First-principles data

Compound, Case, Functional, Remark, Shortest bond length Ti-O [Å], Longest bond length Ti-O [Å], Bond length Ti-N (to the adsorbate) [Å]
bare anatase TiO2(101), "surface Ti atom (bonded to 5 O, and to N of the adsorbate; 0.7 Å below the adsorbate-free surface's top heavy atom; one of 2 alike) beside intact adsorbed SiH(NMe2)3, coverage 0.86 per nm²", r2SCAN+rVV10, "at best metastable, as a reacted form is lower", 1.84, 2.06, 2.39